{"formula": "In1 O6 V3", "sg": "R3, No. 146", "xc": "MACE-MPA-0 (machine-learned potential)", "VRH shear modulus G [GPa]": 57.74, "polycrystalline Young's modulus (Hill) [GPa]": 157.0, "elastic stiffness coefficient c11 [GPa]": 277.5, "elastic stiffness coefficient c12 [GPa]": 171.5, "elastic stiffness coefficient c13 [GPa]": 137.6, "elastic stiffness coefficient c33 [GPa]": 241.0}
{"formula": "Ag1 Lu1 Sn1", "sg": "P63mc, No. 186", "xc": "PBEsol", "heat of formation [eV atom⁻¹]": -0.6}
{"formula": "Sr2CdP2", "sg": "Cmc21", "xc": "HSE06", "calculated band gap [eV]": 1.6}
{"formula": "Au2 Cu1 Pd6 Zn3", "sg": "Cmmm, No. 65", "xc": "HSE06", "density of electronic states g(E) within roughly 0.4 eV on either side of the Fermi level [states/eV per atom]": 0.192, "highest Gamma-point phonon wavenumber of the calculated cell [cm-1]": 213.6}
{"formula": "Au1 Ba2 P1", "sg": "R-3m, No. 166", "xc": "LDA", "remark": "doubtful: it includes the strain energy of another functional's geometry", "heat of formation [eV atom⁻¹]": -0.8}
{"formula": "Cl4 Cs2 F2 Ge1", "sg": "I4/mmm, No. 139", "xc": "r2SCAN+D3(BJ)", "remark": "without LO-TO splitting", "highest-frequency Γ mode without LO–TO splitting [cm-1]": 588}
{"formula": "Hg1 Pb1 S1", "sg": "P3m1, No. 156", "xc": "r2SCAN", "electron band mass [m₀]": 0.23}
{"formula": "Mo2 Si8 Ta1 W1", "sg": "Pmmm, No. 47", "xc": "optB88-vdW", "calculated band gap [eV]": 0.0}